DFT results

[GGA-PBEsol] VNbNaScO7 in P1, no. 1: energy relative to the composition-weighted average of ScNaV2O7 and ScNaNb2O7 in their C2 forms = 6.791 meV atom⁻¹
[rMS-RPBEl] In2Hf in P4/mmm, no. 123, Hg_In, 1 out of 16: near-Fermi-level density of states (DOS, window half-width ≈ 0.4 eV) = 0.689 states/eV per atom